First-principles data

r2SCAN predicts that the recoil ejection of GeH from the surface of Si0.5Ge0.5(100), with OH on each dimer's Si and H on its Ge, on alternate sides of the row (kick along the outward normal to the group GeH as a whole, which has 1 Ge-Ge and 2 Ge-Si bonds to the surface and whose Ge lies 2.12 Å below the highest atom, 1.22 nm² cell at 0 K) has a length of its Ge-Ge bond to the surface (before the kick) of 2.45 Å, a mean length of its Ge-Si bonds to the surface (before the kick) of 2.44 Å, a Ge-H bond length within the group (before the kick) of 1.55 Å and a net Bader (AIM) charge on the group in the pre-recoil state of -0.20 e.